Mo [Im-3m], F-S pair (F off-centre on a vacant Mo site and S on Mo's site), 108-site supercell, 2.67 Å apart, on lattice sites 2.73 Å apart, sharing no host neighbours, F beside 4 Mo by r²SCAN (remark: this method missed its lab check on indium's pairs in Cu and Ag; may include binding to the vacancy beside F) => binding energy (positive if they attract) 1.281 eV
Mn_4 on β-Si₃N₄(101̄0) (4.5 NH₂ nm⁻² and 4.5 NH nm⁻²), most stable cluster geometry obtained, surface reaction not included by rev-vdW-DF2 (remark: the same calculation in r2SCAN+rVV10 missed its lab check; may include a change of the surface itself; its magnetic state differs between methods) => binding energy per atom against isolated adatoms (positive if bound) 0.94 eV, energy to detach one atom as an isolated adatom 1.61 eV, binding energy per atom against free atoms (positive if bound) 1.56 eV, energy to split into adsorbed clusters of 2 and 2 atoms 2.10 eV